First-principles data

- LaIn3 (Pm-3m, no. 221): PET-OMat-S (machine-learned potential) shear modulus (Hill average) 25.10 GPa, Young's modulus (Hill average) 64.06 GPa, elastic constant C11 79.17 GPa, elastic constant C12 31.98 GPa, elastic constant C44 26.15 GPa, Poisson's ratio (Hill average) 0.276
- Mg2AuIn (Pmm2, no. 25), -1% (010) biaxial strain: WC calculated band gap 0.0 eV
- cubic barium titanate: vdW-DF-cx electron effective mass 0.56 electron masses; vs lab value: BaTiO3 (phase not stated): electron mass = 10 m_e (smallest effective mass, slightly oxygen-deficient)
- Zn3S2Se (P3m1, no. 156), +2.4% (0001) biaxial strain: DFT-PBEsol static dielectric constant 10
- BiPd (P63/mmc, no. 194): DFT-PBE (remark: doubtful) energy relative to the Cmc21 structure -16.20 meV/atom
- half-Heusler HfNiSi, -2.25% (001) biaxial strain: DFT-PBE (remark: doubtful) static dielectric constant 24
- KGaF4 (I-4m2): DFT-PBE density 2.950 g/cm³, mean distance to the nearest neighbour 1.977 Å, lattice constant a 7.505 Å, lattice constant c 3.694 Å, mean distance from the K site to its 8 nearest neighbours 2.855 Å
- Cd2SSe (R3m), +3% biaxial strain in the (0001) plane, other dimensions held: DFT-PBEsol energy relative to the unstrained cell 17.07 meV/atom, mean in-plane stress, positive in tension 3.435 GPa
- SrBaRu2O6 (Fm-3m, no. 225): AM05 (remark: doubtful) magnetic moment 0.2 μB per atom
- Li2YInO4 (I-4m2, no. 119): DFT-PBEsol hole mass (harmonic mean over directions) 0.850 m_e
- germylene (GeH2) (P212121, no. 19): r2SCAN+rVV10 mean distance to the nearest neighbour 1.650 Å, lattice constant b 4.452 Å, mean distance from the H site to its first shell of neighbours 1.651 Å
- ordered CsCl0.5Br0.5 (P4/mmm, no. 123), +1.2% (001) biaxial strain: PBE+D3(BJ) volume 38 Å³ per atom